β-Si3N4(0001) (6.0 NH2/nm², 6.0 NH/nm²), surface N atom (bonded to H and Si, and to Sb of the adsorbate; accepting an H bond from N, donating an H bond to N; level with the adsorbate-free surface's top heavy atom) beside the adsorbed product of the step N-H* + SbCl3 → N-SbCl2* + HCl, coverage 0.67 × 10¹⁴ cm⁻² by r2SCAN on r2SCAN+rVV10 geometries (remark: the product may have lower forms; less sure, as electrons probably drifted into a level that the hole pulls down) => atoms-in-molecules (AIM) charge on N with the core vacancy present and its charge counted -1.47 e